DFT results

Q: What does LDA give for antimony telluride (Sb2Te3) [Pnma, orthorhombic]?
A: The hole conductivity effective mass (directional harmonic mean) is 0.868 m_e.
Experimentally, Sb2Te3 (trigonal, R-3m) has a hole mass of 0.34 m_e (density-of-states).

Task: estimate the PBEsol result for KHg2 [Imma, orthorhombic].
Answer: DOS near E_F (about ±0.2 eV) 0.526 states/eV per atom

Task: estimate the PBE result for a (10-10) slab of wurtzite cadmium sulfide [P63mc, hexagonal] (3.6 Å film).
Answer: E_surf 0.24 J/m²

Q: What does PBEsol give for Al6P4SbAs [Cm]?
A: The closest atom–atom distance is 2.359 angstrom.

Q: What does SevenNet-0 (machine-learned potential) give for Ba4HfO6 [R-3c, rhombohedral]?
A: The formation energy from the elements is -2.90 eV atom⁻¹.

Q: What does PBE give for MnFeNi2 [I-4m2, tetragonal]?
A: The DOS near E_F (about ±0.2 eV) is 0.757 states/eV per atom, the mean Fermi velocity ⟨v_F⟩ is 2.941 10⁵ m/s, the spin polarisation in the vicinity of the Fermi level is -32.58 % and the largest local spin magnetic moment μ_spin is 3.262 μ_B.

Task: estimate the r2SCAN result for MoSeTe [P63mc, hexagonal].
Answer: effective mass of electrons 0.49 m_e

Task: estimate the revPBE result for a (100) slab of GeSiN2O [P21, monoclinic] (4.8 Å film) (remark: doubtful: it includes the strain energy of another functional's geometry).
Answer: E_surf 1.52 J/m²

Task: estimate the PBE result for a (010) slab of Fe3CoPtNi [Amm2, orthorhombic] (7.4 Å film).
Answer: DOS near E_F (about ±0.2 eV) 1.079 states/eV per atom, spin polarisation in the vicinity of the Fermi level -67.04 % and largest local spin magnetic moment μ_spin 3.011 μ_B

Q: What does PBE give for a neutral N vacancy (site 3 of 4) in GeSi2N4 [P21/m] (28-atom cell, from the pure elements) (remark: doubtful: it includes the strain energy of another functional's geometry)?
A: The formation enthalpy is 4.29 eV.

Task: estimate the PET-OMat-S (machine-learned potential) result for a neutral Rh-on-Se antisite in CuRh2Se4 [I41/amd] (28-atom cell, from the pure elements).
Answer: formation enthalpy 2.90 eV

Q: What does PBE give for the neutral P self-interstitial (P_i) in Zn3PbSn2P6 [P-4m2, tetragonal] (24-atom cell) (remark: doubtful)?
A: The net μ_spin per cell is 0.228 μ_B and the largest local spin magnetic moment μ_spin is 0.022 μ_B.

Q: What does PBEsol give for the (100) surface of Zn2SeTe [Pmn21] (6.2 Å film)?
A: The E_surf is 0.32 J/m².

Task: estimate the r2SCAN+rVV10 result for the (110) surface of galena (PbS) [Fm-3m] (10.4 Å film).
Answer: E_surf 0.67 J/m²

Task: estimate the GFN1-xTB (tight binding) result for a neutral vacant Mo site (Va_Mo) in MoNbS4 [P-6m2, hexagonal] (under -1.2% of biaxial strain in the (0001) plane, 24-atom cell).
Answer: DOS near E_F (about ±0.4 eV) 0.804 states/eV per atom

Task: estimate the PET-OMAD-S (machine-learned potential) result for RuGe [Pm-3m].
Answer: polycrystalline shear modulus in the Voigt-Reuss-Hill approximation 84.87 GPa, E_Hill 225.3 GPa, elastic stiffness coefficient c11 378.2 GPa, elastic stiffness coefficient c12 136.8 GPa, elastic stiffness coefficient c44 66.84 GPa and isotropic Poisson ratio (VRH) 0.327

Q: What does PW91 give for Si substituting for Ge (site 1 of 2) in R8 Ge [R-3] (1 in 32)?
A: The DOS near E_F (about ±0.4 eV) is 0.158 states/eV per atom.

Q: What does PBEsol give for BaNbS3 [P63/mmc, hexagonal]?
A: The atomic volume is 22.5 Å^3/atom.

Q: What does r2SCAN give for MgZn2O3 [Imm2, orthorhombic]?
A: The formation energy from the elements is -2.03 eV atom⁻¹.

Q: What does PET-OMat-S (machine-learned potential) give for a neutral Ge vacancy in rutile GeO2 [P42/mnm] (under -2% of biaxial strain in the (001) plane, 24-atom cell, Ge-rich)?
A: The formation enthalpy is 10.99 eV.

Task: estimate the PBE result for an atomically thin sheet of TiPt2S2Se4 [Cm, monoclinic] (2 layers) (remark: doubtful).
Answer: CBM depth below vacuum 5.20 eV

Q: What does PBE give for a (11-20) slab of FeTaN2 [P-6m2, hexagonal] (4.4 Å film)?
A: The work function Φ is 4.03 eV.

Q: What does r2SCAN give for ThRhSi3 [I4mm, tetragonal]?
A: The cell parameter a is 4.261 angstrom and the length of lattice vector c is 9.667 angstrom.

Q: What does MACE-MPA-0 (machine-learned potential) give for tantalum pentoxide (Ta2O5) [Pmmn, orthorhombic]?
A: The formation energy from the elements is -3.04 eV atom⁻¹.
As measured, Ta2O5 (β) has a formation enthalpy of -489 kcal/mol (powder, 298.15 K, combustion bomb calorimetry).

Q: What does MACE-MPA-0 (machine-learned potential) give for Zr3TiGaAl3 [Pm, monoclinic]?
A: The atomic volume is 18.4 Å^3/atom.

Q: What does PBEsol give for a (100) slab of β-Sn-type indium antimonide (11.6 Å film)?
A: The mean nearest-neighbour distance is 3.018 angstrom, the film thickness t from the outermost nuclear positions is 9.521 angstrom and the closest atom–atom distance is 3.016 angstrom.

Task: estimate the PBEsol result for a (001) slab of tetragonal sodium borohydride [P42/nmc, tetragonal] (11.6 Å film).
Answer: E_vac − E_VBM 6.75 eV

Task: estimate the rigid-ion Morse (force field) result for Mg2SiGeO6 [Cm, monoclinic].
Answer: v_t (polycrystal) 4.316 km/s and θ_D from the mean sound velocity 649.9 K

Task: estimate the PBEsol result for a (110) slab of TaTiRu2 [P4/mmm, tetragonal] (8.7 Å film) (remark: doubtful).
Answer: DOS near E_F (about ±0.2 eV) 0.718 states/eV per atom

Q: What does r2SCAN give for a N atom occupying an O lattice site (N_O) in barium tungstate (BaWO4) [C2/c, monoclinic] (1 in 16)?
A: The cell parameter a is 8.009 angstrom, the unit-cell parameter b is 12.69 angstrom, the length of lattice vector c is 5.668 angstrom, the mean nearest-neighbor distance d_NN of the dopant site is 1.861 angstrom and the volume change per atom is 0.717 %.

Task: estimate the PBEsol result for a neutral Cu interstitial in InN [F-43m] (32-atom cell, In-rich) (remark: doubtful).
Answer: formation enthalpy 2.31 eV

Task: estimate the optB88-vdW result for In substituting for Sn in TiSn2Se6 [P-3m1] (1 in 8).
Answer: largest local spin magnetic moment μ_spin 0.092 μ_B